Computed values

[RPBE at r2SCAN's lattice] β-Si3N4 (P63/m), Hf on Si's site next to Si on N's site, charge +3, Cs symmetry (remark: further local modes may be missing): bond length Si-N (the shortest at the defect) = 1.667 Å
[DFT (PBEsol)] Ge(001)-(2×1):H surface (termination intact outside the sites involved), band of the umbrella of SiH3 bonded to Ge (2 modes per cell) at the reacting site after the step Si2H6(g) → SiH3* + SiH3* (at the two atoms of one dimer (bare Ge and bare Ge)), simulation cell of 2.6 nm² (remark: the product may have lower forms): harmonic wavenumber (intensity-weighted mean) = 797 cm-1
[LAK on r2SCAN geometries] amorphous InGaZnO4, O atom (bonded to 2 Ga and 2 Zn; 2.69 Å from the defect) at interstitial H (charge -1; as H on metal; nearest metals Ga at 1.6 Å, In at 2.5 Å, In at 2.8 Å, In at 3.1 Å and Ga at 3.2 Å) (remark: such values missed their lab check; a learned potential made the glass; usually not the lowest form at this charge): quadrupole coupling C_Q of ¹⁷O = 3.65 MHz
[RPBE//r2SCAN+rVV10] α-AlF3(01-12) decorated with a single added AlF3 unit, ligand transfer F* + BCl3 → Cl* + BFCl2, which hands Cl to the added Al atom (originally bonded to 5 F; already with 2 Cl in place of as many F), cell area 1.92 nm² (remark: not checked against measurements; a state may be metastable): reaction energy (from the separated reactants to the separated products, in the surface's lowest form found) = -0.04 eV
[DFT (r2SCAN)] amorphous oxide with a metal composition of In:Ga:Zn = 1:3:2, Zn atom (bonded to 4 O; 3.77 Å from the defect) (the lower in coupling of 2 such) at an O vacancy holding two H (charge 0; as two H on metals; the missing O was bonded to 2 Ga and 1 Zn; nearest metals Ga at 1.7 Å, Zn at 2.0 Å, Ga at 2.0 Å, Ga at 3.1 Å and In at 3.4 Å) (remark: such values missed their lab check; a learned potential made the glass; the sign means little, as η is near 1): quadrupole coupling C_Q of ⁶⁷Zn = 17.1 MHz, field-gradient asymmetry η = 0.91
[optB88-vdW//rev-vdW-DF2] surface decomposition of CH3C(O)CC(CH3)O* to CH3CCC(CH3)O* + O* on the Al termination of RuAl(100) (remark: not checked against measurements): reaction energy (each species adsorbed separately) = 0.28 eV
[DFT (PBEsol)] (11-25)[1-100] symmetric tilt grain boundary in hcp Ti (remark: the same calculation in r2SCAN missed its lab check; a lower structure may exist; may depend on the cell's size; the boundary is a wide layer): grain boundary energy = 0.635 J/m²
[r2SCAN+rVV10] Si(nPr)(OMe)3 adsorbed on bare α-MoO3(010), coverage 0.77 × 10¹⁴ cm⁻², molecular state (remark: at best metastable, as a reacted form is lower in r2SCAN+rVV10): shortest nonbonded distance from adsorbate H to surface O = 2.41 Å, largest change in Si-O bond length on adsorption = 0.015 Å, largest change in C-O bond length on adsorption = 0.010 Å
[DFT (r2SCAN)] alpha-quartz SiO2 (P3221), C on O's site next to N on O's site, charge 0, C1 symmetry, atom: the defect's C, with 1 N and 2 Si as neighbours: on-site force constant (stiffest axis, with all other atoms held) = 37.2 eV/Å², on-site force constant (middle axis, with all other atoms held) = 29.2 eV/Å², on-site force constant (softest axis, with all other atoms held) = 7.94 eV/Å²
[harmonic transition-state theory on rev-vdW-DF2] Ta(CH3)3(ads) → Ta(CH3)2(ads) + CH3(ads) on ε-TaN(10-11) (N termination) (remark: this method missed its lab check on barriers): log10 of the forward rate constant in s⁻¹ (200 °C) = 10.4, log10 of the forward rate constant in s⁻¹ (300 °C) = 10.8, log10 of the forward rate constant in s⁻¹ (400 °C) = 11.1, log10 of the backward rate constant in s⁻¹ (300 °C, per site at unit coverages) = 6.6
[rev-vdW-DF2] IrF adsorbed on Ir(111) with a precoverage of 3.9 CO nm⁻², A = 1.03 nm²: shortest bond from adsorbate Ir to surface Ir = 2.46 Å, Ir-F bond length within the adsorbate = 1.87 Å
[transition-state theory on optB88-vdW//r2SCAN+rVV10] bare Ru(0001) slab, reaction Ru(tmm)(CO)3 → Ru(tmm)(CO)2* + CO* (Ru(tmm)(CO)3 = tricarbonyl(trimethylenemethane)ruthenium) at a full inhibitor layer of trichloro(propyl)silane (bound by Si(nPr)Cl3 → SiC3H7Cl* + 2 Cl*; 1.3 per nm²), less one molecule per cell,, 1.57 nm² supercell, gas pressure 10 Pa (remark: not checked against measurements; the inhibitors move aside, over an unknown barrier; with estimated vibrations): log10 of the reverse rate constant in s⁻¹ (250 °C) = 10.9, log10 of the forward rate per site in s⁻¹, ignoring the reverse reaction (250 °C) = 4.2
[DFT (r2SCAN)] non-crystalline In-Zn oxide of metal composition In:Zn = 1:3, Zn atom (bonded to 4 O; 2.47 Å from the defect) at interstitial H (charge +1; as a hydroxyl; nearest metals Zn at 2.5 Å, Zn at 2.5 Å, Zn at 2.5 Å, Zn at 2.6 Å and Zn at 2.7 Å) (remark: such values missed their lab check; a learned potential made the glass): quadrupole coupling C_Q of ⁶⁷Zn = -11.5 MHz, field-gradient asymmetry η = 0.07
[r2SCAN+rVV10//rev-vdW-DF2] fragmentation of adsorbed SiBr3N(CH3)2 into N(CH3)2 and SiBr3 adspecies on Si-terminated t-MoSi2(112) (remark: the same calculation in rev-vdW-DF2 missed its lab check; only an estimate, as no saddle converged): activation barrier from the adsorbed reactant = 1.11 eV, energy of the transition state relative to the gas-phase reactant = 0.02 eV
[rev-vdW-DF2//r2SCAN+rVV10] mono-Br-terminated Si(111), one Br per top-layer Si, etch step (*Si)3SiBr + Br(g) → (*Si)2SiBr2 + *Si• (Br• breaking the Si-Si back bond), cell area 1.15 nm² (remark: r2SCAN+rVV10 missed its lab check on barriers; a higher saddle may lie on the way; a lower path may exist; its electronic state is in doubt; semilocal DFT tends to lower or remove radicals' barriers; the saddle covers only part of the step): activation barrier (from the adsorbed state) = 2.17 eV
[HSE06 on r2SCAN+rVV10 geometries] free-standing α-Al2O3(11-20) slab (corundum, R-3c) with 2 cation layers, clean slab, indexed to a 4.8 × 4.8 × 13.0 Å bulk cell (remark: not checked against measurements; it may have no barrier to the lower form; only metastable; the k-mesh can miss a band edge): ionisation energy (mean of both faces) = 7.75 eV, electron affinity (mean of both faces) = 3.09 eV, theoretical band gap (counting any surface states) = 4.66 eV